DFT results

formula  system  functional  remark  ECN of Al  average first-shell bond length of Al [angstrom]  ECN of Hf  average first-shell bond length of Hf [angstrom]  ECN of Zr  average first-shell bond length of Zr [angstrom]
tetragonal (P42/nmc) Hf₀.₅Zr₀.₅O₂ co-doped with Al on 6.25% and Sc on 6.25% of the cation sites, with compensating vacancies on 3.12% of the O sites  stress-free, one quasi-random Hf14Zr14Al2Sc2O62 cell  r2SCAN+rVV10  the tetragonal cell is distorted, and is tetragonal only on average  4.0  1.799  6.8  2.137  6.5  2.137